Formula; Symmetry; Theory; Average DOS within approximately ±0.4 eV of the Fermi level [states/eV per atom]
Sn4Ge7C5; Pm; r²SCAN; 0.256